At the LAK on r²SCAN geometries level, an O atom (bonded to 2 Ga and 1 Zn; 2.58 Å from the defect) at an O vacancy holding one H (charge -1; as H on metal; the missing O was bonded to 2 In and 1 Ga; nearest metals Ga at 1.6 Å, In at 2.1 Å, In at 2.7 Å, Ga at 3.5 Å and Ga at 3.6 Å) in InGaZnO4 quenched into the amorphous state at 270 K ps⁻¹ (remark: such values missed their lab check; a learned potential made the glass; it may ionize in a larger cell; metals trap two of the electrons, and in HSE06 such forms are almost never as stable as charge +1) shows a ¹⁷O QCC (C_Q) of 5.17 MHz.